{"compound": "Ti2Ta", "space_group": "P2_1/m", "system": "Ti-site Ag (Ag(Ti)) (site 1 of 8), sublattice concentration 1/32", "method": "DFT-HSE06", "density of states N(E) averaged over approximately EF ± 0.4 eV [states/eV per atom]": 0.825}
{"compound": "AgZn2", "space_group": "P6_3/mmc", "method": "DFT-HSE06", "remark": "doubtful", "density of states N(E) averaged over approximately EF ± 0.4 eV [states/eV per atom]": 0.176}
{"compound": "BaW4O12", "space_group": "Im-3m", "system": "neutral missing O atom (v(O)), simulation box of 34 atoms", "method": "r2SCAN+SOC", "density of states N(E) averaged over approximately EF ± 0.4 eV [states/eV per atom]": 0.242}
{"compound": "V2AlN", "space_group": "P6_3/mmc", "system": "neutral Al on the vanadium site (Al(V)), simulation box of 32 atoms", "method": "MS-B86bl", "density of states N(E) averaged over approximately EF ± 0.4 eV [states/eV per atom]": 0.666}
{"compound": "Cr3Si-type Mo3Al", "system": "Mo-site Bi (Bi(Mo)), sublattice concentration 1/24", "method": "AM05", "density of states N(E) averaged over approximately EF ± 0.4 eV [states/eV per atom]": 0.551}
{"compound": "MnNi2Zn", "space_group": "Fm-3m", "method": "DFT-r2SCAN", "density of states N(E) averaged over approximately EF ± 0.4 eV [states/eV per atom]": 0.347, "spin polarization near the Fermi level [%]": -9.89, "largest atomic spin magnetic moment [Bohr magnetons]": 3.734}
{"compound": "Y8Si3PTe4", "space_group": "R-3m", "system": "neutral Si interstitial, 32-atom cell", "method": "DFT-HSE06", "density of states N(E) averaged over approximately EF ± 0.4 eV [states/eV per atom]": 0.212}
{"compound": "RuCo", "space_group": "P3m1", "system": "Co-site Ir (Ir(Co)) (site 3 of 5), 20% Ir doping", "method": "optB88-vdW", "density of states N(E) averaged over approximately EF ± 0.4 eV [states/eV per atom]": 1.153, "spin polarization near the Fermi level [%]": -8.35, "total spin magnetic moment of the cell [Bohr magnetons]": 4.836, "largest atomic spin magnetic moment [Bohr magnetons]": 1.441}
{"compound": "AgInSeTe", "space_group": "R3m", "system": "Te-site S (S(Te)), sublattice concentration 1/7", "method": "DFT-HSE06", "density of states N(E) averaged over approximately EF ± 0.4 eV [states/eV per atom]": 0.163}
{"compound": "L12 TiCo3", "space_group": "Pm-3m", "system": "Hf substituting for Ti, 1 in 8", "method": "DFT-PBEsol", "remark": "doubtful: the cells may be in different spin or electronic states, so their differences needn't come from the stated change", "density of states N(E) averaged over approximately EF ± 0.4 eV [states/eV per atom]": 1.258, "spin polarization near the Fermi level [%]": -42.06, "total spin magnetic moment of the cell [Bohr magnetons]": 19.13, "largest atomic spin magnetic moment [Bohr magnetons]": 0.979}
{"compound": "MgLa2Y", "space_group": "I-4m2", "method": "MS-PBEl", "density of states N(E) averaged over approximately EF ± 0.4 eV [states/eV per atom]": 1.481}
{"compound": "Fe2Co3Pt3", "space_group": "Pmmm", "system": "Fe-site Al (Al(Fe)), sublattice concentration 1/8", "method": "vdW-DF2", "density of states N(E) averaged over approximately EF ± 0.4 eV [states/eV per atom]": 1.073, "spin polarization near the Fermi level [%]": -35.91, "total spin magnetic moment of the cell [Bohr magnetons]": 42.05, "largest atomic spin magnetic moment [Bohr magnetons]": 2.791}
{"compound": "PtAu", "space_group": "P63/mmc", "method": "DFT-PBEsol", "density of states N(E) averaged over approximately EF ± 0.4 eV [states/eV per atom]": 0.728}
{"compound": "AgIn5", "space_group": "I4/mcm", "method": "DFT (LDA)", "density of states N(E) averaged over approximately EF ± 0.4 eV [states/eV per atom]": 0.396}
{"compound": "VCrB2", "space_group": "Amm2", "method": "DFT-r2SCAN", "density of states N(E) averaged over approximately EF ± 0.4 eV [states/eV per atom]": 0.498}
{"compound": "Cu2GeSSe2", "space_group": "Cm", "system": "Ge-site Ga (Ga(Ge)), sublattice concentration 1/5", "method": "SG4", "density of states N(E) averaged over approximately EF ± 0.4 eV [states/eV per atom]": 0.264}
{"compound": "NbWMo2", "space_group": "Fm-3m", "system": "neutral Mo on the W site (Mo(W)), simulation box of 32 atoms", "method": "r2SCAN+SOC", "density of states N(E) averaged over approximately EF ± 0.4 eV [states/eV per atom]": 0.469}
{"compound": "Y4PtAl3", "space_group": "Pmm2", "system": "neutral missing Al atom (v(Al)) (site 2 of 3), simulation box of 32 atoms", "method": "DFT-PBEsol", "density of states N(E) averaged over approximately EF ± 0.4 eV [states/eV per atom]": 0.920}
{"compound": "hP12-WB2", "space_group": "P63/mmc", "method": "r2SCAN+D3(BJ)-ATM", "density of states N(E) averaged over approximately EF ± 0.4 eV [states/eV per atom]": 0.251}
{"compound": "La5Pt2Sn", "space_group": "Fmmm", "system": "La-site Y (Y(La)) (3-fold site), sublattice concentration 1/20", "method": "rev-vdW-DF2", "density of states N(E) averaged over approximately EF ± 0.4 eV [states/eV per atom]": 1.029}
{"compound": "La2Cu3MnGe4", "space_group": "P-4m2", "system": "neutral Mn on the Ge site (Mn(Ge)) (site 1 of 3), simulation box of 30 atoms", "method": "DFT-PBEsol", "density of states N(E) averaged over approximately EF ± 0.4 eV [states/eV per atom]": 0.486, "spin polarization near the Fermi level [%]": -10.30, "total spin magnetic moment of the cell [Bohr magnetons]": 15.02, "largest atomic spin magnetic moment [Bohr magnetons]": 3.639}
{"compound": "HfZr2MoN4", "space_group": "P3m1", "system": "neutral N interstitial (N(i)), simulation box of 32 atoms", "method": "r2SCAN+SOC", "density of states N(E) averaged over approximately EF ± 0.4 eV [states/eV per atom]": 0.331}
{"compound": "C15 ScAl2", "space_group": "Fd-3m", "system": "neutral Al vacancy, 24-atom cell", "method": "DFT-PBEsol", "density of states N(E) averaged over approximately EF ± 0.4 eV [states/eV per atom]": 0.702}
{"compound": "Ta3Sn", "space_group": "Pm-3n", "system": "Sn-site Li (Li(Sn)), sublattice concentration 1/8", "method": "DFT-HSE06", "density of states N(E) averaged over approximately EF ± 0.4 eV [states/eV per atom]": 0.858}
{"compound": "Y3PtAl3Ge2", "space_group": "P-62m", "system": "neutral Al on the Ge site (Al(Ge)), simulation box of 27 atoms", "method": "DFT-HSE06", "density of states N(E) averaged over approximately EF ± 0.4 eV [states/eV per atom]": 0.314}
{"compound": "V6MoAl", "space_group": "Pm-3", "system": "neutral Mo on the vanadium site (Mo(V)), simulation box of 32 atoms", "method": "DFT-r2SCAN", "density of states N(E) averaged over approximately EF ± 0.4 eV [states/eV per atom]": 0.964}
{"compound": "Hf2Cu3Ga", "space_group": "Fmmm", "system": "Cu-site Ag (Ag(Cu)) (site 1 of 2), 8.33% Ag doping", "method": "r2SCAN+SOC", "density of states N(E) averaged over approximately EF ± 0.4 eV [states/eV per atom]": 0.642}
{"compound": "CaRh3O4", "space_group": "Pm-3n", "system": "neutral Ca on the Rh site (Ca(Rh)), simulation box of 32 atoms", "method": "DFT-HSE06", "density of states N(E) averaged over approximately EF ± 0.4 eV [states/eV per atom]": 0.359}
{"compound": "Hf2Si", "space_group": "I4/mcm", "method": "WC", "density of states N(E) averaged over approximately EF ± 0.4 eV [states/eV per atom]": 0.467}
{"compound": "RuIr3", "space_group": "P-6m2", "method": "TASK", "density of states N(E) averaged over approximately EF ± 0.4 eV [states/eV per atom]": 0.966}
{"compound": "MgRh2Si", "space_group": "P4/mmm", "system": "neutral Rh on the Si site (Rh(Si)), simulation box of 32 atoms", "method": "DFT-HSE06", "remark": "doubtful: a missing or small moment may come from starting with too little spin, or none", "density of states N(E) averaged over approximately EF ± 0.4 eV [states/eV per atom]": 0.279}
{"compound": "AuNi5Se8", "space_group": "I-4m2", "system": "Se-site Te (Te(Se)) (next to 1 Au and 3 Ni), sublattice concentration 1/16", "method": "DFT-HSE06", "density of states N(E) averaged over approximately EF ± 0.4 eV [states/eV per atom]": 0.442}